Computed values

compound, symmetry, case, theory, remark, result
TiAlN₂, "I4₁/amd, #141", "gallium diffusing by the vacancy mechanism, ordered-alloy cell, substitutional defect at N as a complex with a N monovacancy", r²SCAN, not checked against measurements; activation energies built on it missed their lab check, "3D migration barrier 3.95 eV; E_saddle,max (solute hops) − E_min (solute–vacancy pair) 1.00 eV"
tantalum disilicide (TaSi₂), "P6₂22, #180", Nbᵢ migration, PBEsol on r²SCAN geometries, not checked against measurements, E_m along [001] 0.96 eV; 3D migration barrier 1.12 eV; highest saddle-point energy along the Nb diffusion path relative to bulk Nb 6.35 eV
IrO2, P42/mnm, Li migration by the interstitial mechanism, r²SCAN, not checked against measurements, E_m along [001] 0.22 eV; 3D migration barrier 2.02 eV; highest saddle-point energy along the Li diffusion path relative to bulk Li -1.24 eV
Ni₂Al₃, "P-3m1, #164", "silicon diffusing by the vacancy mechanism, Al-site substitutional–vacancy pair, vacancy also on the Al site", optB86b-vdW on r²SCAN geometries, not checked against measurements; activation energies built on it missed their lab check, "migration energy in the (001) plane 0.98 eV; upper-bound activation energy for migration in three dimensions 1.08 eV; E_saddle,max (solute hops) − E_min (solute–vacancy pair) 0.94 eV"